Calculated properties

Ru2Mg3La3 (space group C2/m)
functional: r2SCAN
unscreened intraband plasma energy: 3.09 eV
lowest bare plasma energy over all polarisations: 2.46 eV
first (lowest) plasmon energy: 12.94 eV
quasi-static Q_LSPR (−ε_1/ε_2) at 633 nm: 0.07
solar absorptance α_s (opaque): 43 %
T_vis of a 10 nm film: 25 %